DFT results

rev-vdW-DF2 gives CH3C* dissociation to CH2C* + H* over ε-TaN(10-11) with N termination (remark: this method missed its lab check; the barrier may be too low, as DFT didn't follow the whole path; the saddle is mainly another motion than the bond's breaking) an activation energy from the adsorbed reactant of 0.83 eV.